DFT results

- Ni2NbSi2 (I4/mmm): PET-OMat-S (machine-learned potential) G_VRH 76.68 GPa, Hill Young's modulus EH 202.7 GPa, single-crystal elastic constant C11 254.7 GPa, single-crystal elastic constant C12 150.5 GPa, single-crystal elastic constant C13 154.3 GPa, single-crystal elastic constant C33 282.7 GPa
- ScSrBaSbO6 (F-43m): GGA-PBEsol G_VRH 97.27 GPa, Hill Young's modulus EH 240.9 GPa, max. Γ phonon freq. (computed cell) 772.8 cm-1, isotropic Poisson ratio (VRH) 0.238, vL (polycrystal) 6.839 km/s, transverse elastic wave velocity in the polycrystal 4.009 km/s
- YBaTe2 (R-3m): MACE-MPA-0 (machine-learned potential) G_VRH 24.54 GPa, Hill Young's modulus EH 62.21 GPa, single-crystal elastic constant C11 74.19 GPa, single-crystal elastic constant C12 22.97 GPa, single-crystal elastic constant C13 35.46 GPa, single-crystal elastic constant C33 65.69 GPa
- AuPtTi (P4/nmm): PET-MAD-S 1.6 (machine-learned potential) G_VRH 47.10 GPa, Hill Young's modulus EH 128.7 GPa, single-crystal elastic constant C11 182.0 GPa, single-crystal elastic constant C12 161.8 GPa, single-crystal elastic constant C13 126.6 GPa, single-crystal elastic constant C33 257.8 GPa